Calculated properties

Q: What does PBEsol on r2SCAN geometries give for Be_i migration in Si2 W1 [#139] (remark: not checked against measurements; may not be converged with the cell's size)?
A: The solution energy at the highest saddle point, relative to bulk Be is 5.29 eV.

Q: What does r2SCAN meta-GGA give for Ta_i migration in B2 Hf1 [#191] (remark: not checked against measurements; may not be converged with the cell's size; a lower path may be missing)?
A: The solution energy at the highest saddle point, relative to bulk Ta is 16.44 eV.

Q: What does RPBE on r2SCAN geometries give for Si_i migration in B2 Zr1 [#191] (remark: not checked against measurements; may not be converged with the cell's size; a lower path may be missing)?
A: The solution energy at the highest saddle point, relative to bulk Si is 11.31 eV.